Calculated properties

Task: estimate the HSE06 result for Sr2CuO2Br2 (I4/mmm).
Answer: calculated band gap 2.69 eV